Simulation summary

We ran HSE06 on C17H14ClFN2O (space group P-1) and found that its theoretical least direct gap is 3.71 eV and its theoretical band gap with spin-orbit coupling is 3.68 eV.

When C5H7BrO2 (space group P2_12_12_1) is calculated with r²SCAN+rVV10 shifted to the HSE06 gap, the refractive index at 589 nm (along a) is 1.69, the refractive index at 589 nm (along b) is 1.73 and the refractive index at 589 nm (along c) is 1.66.